Computed values

With RPA@r²SCAN, we obtain for NaAgSe in F-43m an E_form of -0.70 eV atom⁻¹. Calculations on Na2GeBr4 in Cmmm with RPA@r²SCAN yield an E_form of -1.35 eV atom⁻¹. Calculations on GeSbS3 in R-3 with rVV10 (remark: doubtful: the reference from which the result counts may be unsound) yield an E_form of -0.36 eV atom⁻¹. Calculations on TaRuAs in F-43m with PET-MAD-S 1.6+D3(BJ) (machine-learned potential) yield an E_form of -0.55 eV atom⁻¹.